First-principles data

| crystal | space group | system | theory | remark | result |
|---|---|---|---|---|---|
| platinum | Fm-3m | decohesion between adjacent (110) planes, bulk interplanar distance at the cut d = 1.39 Å | r²SCAN | a lower, probably false magnetic state was set aside | unrelaxed separation energy at an opening displacement of 0.15 Å 0.128 J m⁻²; unrelaxed separation energy at an opening displacement of 0.3 Å 0.425 J m⁻²; unrelaxed separation energy at an opening displacement of 0.45 Å 0.805 J m⁻²; unrelaxed separation energy at an opening displacement of 0.6 Å 1.215 J m⁻²; unrelaxed separation energy at an opening displacement of 0.8 Å 1.761 J m⁻²; unrelaxed separation energy at an opening displacement of 1.05 Å 2.387 J m⁻² |
| Ca-Si co-doped wurtzite AlN with 8.33% Ca and 8.33% Si on the cation sites | - | ε = -1% (biaxial), (0001) film, Al40Ca4Si4N48 SQS supercell, collective wurtzite-to-wurtzite inversion via the layered-hexagonal geometry | HSE06 on r2SCAN+rVV10 geometries | not checked against measurements | barrier height for polarization switching 543.0 meV per formula unit |
| I-loss channel forming TaI3⁻ in DEA to gaseous TaI4 | - | - | ωB97M-V//ωB97X-D3(BJ) | not checked against measurements | thermodynamic threshold energy at 0 K 0.93 eV |
| the gas-phase dissociative electron attachment e⁻ + AlH(OSiMe3) → Al(OSiMe3) + H⁻ | - | - | r2SCAN-D4//ωB97X-D3(BJ) | not checked against measurements | thermodynamic threshold energy at 0 K 1.00 eV |
| perovskite SrTiO3 with 1 Al for Ti and 1 Ta for Ti in 8 formula units | - | lowest arrangement found, stress-free, space group Pm, pseudocubic axes a ≤ b ≤ c, single domain at 0 K and fixed strain | r2SCAN+rVV10 with PBEsol's Born charges and ε∞ | this method missed its lab check; the cell is polar, so this may be a frozen ferroelectric's response; omits the quantum motion that keeps real SrTiO3 non-polar | large-signal εr (E ∥ c, ±1 MV/cm) 147; induced polarisation along the c axis at 1 MV/cm 12.95 μC/cm²; Wst (1 MV/cm, E ∥ c) 4.76 J/cm³ |
| solid C22H49N3Si3 (SMILES C[Si](C)(C)N(C(=NC1CCCCC1)N([Si](C)(C)C)[Si](C)(C)C)C1CCCCC1) | - | P-1 molecular crystal with 2 formula units in the primitive unit cell | rev-vdW-DF2 | this method missed its lab check on differences between like compounds | Δ_subE_ZPE -1.2 kJ mol⁻¹ |
| polar o-phase (Pca21) ZrO2 (111) film with 2 layers of metal ions and vacuum on both sides | - | polar c axis, 4 O replaced by 2 F apiece on each surface per 46 Å² cell, faces labeled by the as-cut polarization | one-shot HSE06 on r2SCAN+rVV10 orbitals and geometries | not checked against measurements | total energy of the corresponding bulk phase relative to the bulk m-phase (P21/c) 62.4 meV per cation |
| GaN, layered hexagonal, buckling suppressed by constraint, La dopant on 16.7% of cation sites | - | in-plane lattice fixed to that of wurtzite (0001) at 0% biaxial strain, one Ga40La8N48 special quasirandom structure | HSE06 on r2SCAN+rVV10 geometries | not checked against measurements | energy of the highest occupied state measured from the wurtzite film's, with the anions as the common reference 0.18 eV; ΔEc (conduction-band edge minus that of the wurtzite film, anion-referenced) -0.17 eV |
| Ge–H bond-breaking reaction of GeH(SiH3)F–H, a cluster model for SiGe, with OH⁻(aq) | - | 3 additional explicit water molecules, 1 M etchant, associative mechanism | PBE0-D3(BJ)/SMD//B3LYP-D4 | this method missed its lab check | Gibbs free energy of association of the separated reactants into the reactant complex at 25 °C 32.1 kJ mol⁻¹; G_rel of the 1st intermediate (adduct, T = 25 °C, referenced to separated reactants) -2.6 kJ mol⁻¹; relative Gibbs energy ΔG of INT2 (bond cleaved, incoming group bound to the central atom, 25 °C, separated reactants as zero) 86.0 kJ mol⁻¹; Gibbs free energy of the product complex relative to the separated reactants at 25 °C -10.7 kJ mol⁻¹ |
| a-Si3N4 surface bearing 4.3 NH2 groups and 4.3 NH groups per nm² | - | reaction Ru(cymene)(chd) → Ru(cymene)* + chd (Ru(cymene)(chd) = (1,3-cyclohexadiene)(p-cymene)ruthenium), 1.16 nm² supercell, gas pressure 10 Pa | transition-state theory on optB88-vdW//r2SCAN+rVV10 | r2SCAN+rVV10 missed its lab check on sticking probabilities; a lower path may exist; its edge-sharing tetrahedra may be unusually reactive; one patch of a glass that a learned potential made; the slab has a lower form; with estimated vibrations | log10 of the forward rate constant from the adsorbed state (s⁻¹) at 250 °C -12.7 |
| multilayer MoSe2 (N = 4 layers) in AbA/BcB/CaC/AbA registry | - | stacking written from the bottom layer up, anion sites capitalized, field-effect doping with two symmetric gates, 300 K electronic temperature, no relaxation upon doping, top vacuum referenced to bottom vacuum, both extrapolated to the midpoint between the two surface atomic planes | rev-vdW-DF2 | the same calculation in r2SCAN+rVV10 missed its lab check | step in electrostatic potential with 3×10¹³ excess electrons per cm² -42.0 mV |
| TiN (100), bare | - | reaction W(CO)6 → W(CO)5* + CO* at a full inhibitor layer of butanethiol (bound by BuSH → C4H9S* + ½ H2; 5.6 per nm²), surface cell area 1.78 nm² | optB88-vdW//r2SCAN+rVV10 | not checked against measurements; from a constrained structure, not a true saddle; the inhibitors move aside, over an unknown barrier; the reference layer relaxed to a lower form | transition-state level, with the zero of energy at the separated reactants 5.21 eV; inhibitor-induced shift in transition-state energy (inhibited minus uninhibited surface, each at its best site) 6.06 eV |
| surface step TiF4* + SiCl3* → TiF3* + SiCl3F* on the silicon-terminated (111) face of C54 TiSi2 | - | - | rev-vdW-DF2 | this method missed its lab check; a lower path, on which other bonds change too, may exist; further bonds break past the saddle | transition-state energy relative to the separately adsorbed reactants 1.45 eV |
| ionizing electron–C2F3 collision producing CF2 + CF⁺ + 2e in the gas phase | - | parent molecule: trifluorovinyl radical | r2SCAN-D4//ωB97X-D3(BJ) | not checked against measurements | thermodynamic threshold energy at 0 K 12.62 eV |
| TaSi2 | P6222 | dissolved W, rich limits set by the pure elements or spontaneous vacancies, ignoring other compounds | optB86b-vdW on r2SCAN geometries | not checked against measurements | activation energy for interstitial diffusion at equilibrium under Ta-rich conditions, referenced to the most stable site 5.88 eV; activation energy for interstitial diffusion at equilibrium under Si-rich conditions, referenced to the most stable site 7.24 eV |
| amorphous phase of In-Ga-Zn-O with 1:3:6 cation stoichiometry | - | Zn atom (bonded to 4 O; 2.57 Å from the defect) at interstitial H (charge -1; as a hydroxyl; nearest metals Zn at 2.4 Å, Zn at 2.4 Å, Zn at 2.6 Å, Zn at 2.7 Å and In at 2.7 Å) | r²SCAN | not checked against measurements; a learned potential made the glass; it may ionize in a larger cell; metals trap two of the electrons, and in HSE06 such forms are almost never as stable as charge +1; without the cell's charged background, about 0.2 eV higher per unit of positive charge; with the core hole its sign may differ | Zn 1s binding energy shift without final-state effects, relative to the Zn average in the defect-free film 0.17 eV; initial-state contribution to the Zn 1s binding energy shift, referenced to the same atom with no defect present -0.06 eV |